Simulation summary

Calculations on the gas-phase protolysis Sc(MeCp)3 + HI → Sc(MeCp)2I + MeCpH (MeCpH: 1-methylcyclopentadiene) with r²SCAN-D4//ωB97X-D3(BJ) (remark: the same calculation in ωB97M-V missed its lab check on transition metals' reaction enthalpies) yield an enthalpy change from reactants to products at 298 K of -100.6 kJ mol⁻¹.
Calculations on Ag diffusion by exchange with a vacancy in cubic purple plague (Fm-3m, no. 225) (Al-site species + V_Al pair, chemical-potential range cut off by elemental precipitation or spontaneous vacancies, stability against other compounds not imposed) with PBEsol on r²SCAN geometries (remark: the same calculation in r2SCAN missed its lab check; diffusion in real samples may be far faster) yield an Au-rich activation energy for diffusion via equilibrium vacancies of 2.10 eV and an Al-rich activation energy for diffusion via equilibrium vacancies of 2.78 eV.
With LAK on r²SCAN geometries, we obtain for an In atom (bonded to 6 O; 2.75 Å from the defect) at interstitial H (charge +1; as a hydroxyl; nearest metals Zn at 2.2 Å, Zn at 2.5 Å, In at 2.7 Å, In at 2.8 Å and Zn at 2.8 Å) in amorphous In-Zn oxide (In:Zn = 1:3) (remark: such values missed their lab check, which had only other elements; a learned potential made the glass) a ¹¹⁵In NQCC (C_Q) of 112 MHz.
With HSE06 ΔSCF on r²SCAN geometries, we obtain for a nearest-neighbor Ga_Al–Ga_Al pair in corundum (alumina) (charge 0, atom: Ga with 6 O at 1.90 to 2.05 Å, part of the defect) (remark: such values missed their lab check, which had only other elements) a Ga 2p BE shift referenced to the gallium-on-aluminum defect with charge 0 of -0.06 eV.
With HSE06 on r²SCAN geometries, we obtain for an O atom (bonded to 3 In; 3.74 Å from the defect) at interstitial H (charge +1; as a hydroxyl; nearest metals In at 2.4 Å, In at 2.6 Å, In at 2.7 Å, In at 2.9 Å and In at 3.0 Å) in amorphous In2O3 (remark: such values missed their lab check; a learned potential made the glass) an oxygen-17 quadrupolar coupling C_Q of 5.19 MHz.
With r²SCAN, we obtain for IrO2 (P42/mnm) (rutile-type structure, in shear on (001) along [010], other stresses relaxed) (remark: run without spin, though a magnetic state lies lower at the highest stress) a stiffness of the softest long-wavelength acoustic mode at a shear strain of 35% of 6.7 GPa.
With r²SCAN+rVV10, we obtain for Cu 4-atom cluster supported on TiN(111) with a complete NH layer occupying the next layer of N sites (prior to any reaction with the substrate) (remark: this method missed its lab check; rests on an intact structure that is metastable against reacting with the surface; an idealized termination) a heaped or upright minus flat-lying energy difference of -1.43 eV.
With harmonic transition-state theory on r²SCAN+rVV10//rev-vdW-DF2, we obtain for the reaction HCOOH* → CHOH* + O* on Ru(10-15) precovered with 1.8 acac per nm² (1.69 nm² cell, acac: acetylacetonate) (remark: the same calculation in rev-vdW-DF2 missed its lab check on clean surfaces' barriers; the barrier may be far too high, as the path may not begin at the reactant's lowest pose; the barrier may be too low, as DFT didn't follow the whole path; any barrier to entering the layer is left out) a log10 of the reactive sticking coefficient at 300 °C, neglecting site blocking by the layer of 0.0.
Calculations on the gas-phase reaction cyclo[CH2CH2CHCHCHCHCHCH] → cyclo[CCCH2CH2CHCHCHCH] + H2 with ωB97M-V//PBE0-D3(BJ) (remark: not checked against measurements) yield a molar enthalpy of reaction at 298 K of 139.6 kJ mol⁻¹.
With r²SCAN ΔSCF on r²SCAN+rVV10 geometries, we obtain for an N atom (in C6H18HfN3; bonded to 2 C, and to Ge of the surface) of the adsorbed product of the step Hf(NMe2)3* → Hf(NMe2)2* + NMe2* (earlier: Hf(NMe2)4 dissociates at its bond to NMe2) on bare Ge(100) p(2×2) surface with tilted dimers (adsorbed at an areal density of 0.78/nm²) (remark: not checked against measurements; the product may have lower forms) a N 1s ΔBE (ref.: N bound to 2 C and 1 Hf in gaseous Hf[N(CH3)2]4) of 0.18 eV, an initial-state component of the N 1s XPS chemical shift with respect to N bonded to 2 C and Hf in gaseous tetrakis(dimethylamido)hafnium of 2.11 eV and a N 1s binding-energy shift due to final-state effects, relative to nitrogen bonded to 2 C and Hf in gaseous tetrakis(dimethylamido)hafnium of -1.93 eV.
Calculations on the short-circuited Mo(110)/Pca2_1-ZrO2(001)/Mo(110) heterostructure (8 cation planes thick, bcc Mo strained to fit the film, abrupt single-domain model, polarization counted from cubic fluorite, with 1/2 F added for each outermost cation at its top interface) with r²SCAN+rVV10 (remark: not checked against measurements; such voltages were far off in lab checks, mostly with the wrong sign) yield a built-in voltage V_bi (top minus bottom electron barrier, D = 0) of 0.08 V.
With rev-vdW-DF2, we obtain for H2O2* → 2 OH* on Ir(111) with 1.9 EtCp/nm² preadsorbed (in-plane cell area 1.61 nm²) (remark: this method missed its lab check on clean surfaces' barriers; any barrier to entering the layer is left out) a saddle-point energy with respect to the gaseous reactant of -0.70 eV.